Simulation summary

Crystal; System; Method; Remark; Segregation energy from its most stable site in bulk NiSi (negative if bound) [eV]
interstitial C at the 104° (2 -3 5)/(-1 0 -1) asymmetric grain boundary in MnP-type NiSi; site ranked 47 of 147 from the most stable by a learned potential, 0.79 solute atoms per nm²; r2SCAN; "not checked against measurements; the solute changed the boundary's structure; may depend on the cell's size"; -0.33